## NiIr7 (Fm-3m, cubic)
r2SCAN results
maximum magnetic moment on an individual atom: 1.15 Bohr magnetons
spontaneous magnetization: 0.27 T
absolute value of the spin polarization at EF: 12 %
E(lowest non-FM order) − E(FM): 200 meV per magnetic atom

## Sr2Y2Se5 (C2/m, monoclinic)
r2SCAN results
average volume per atom: 30.8 Å3/atom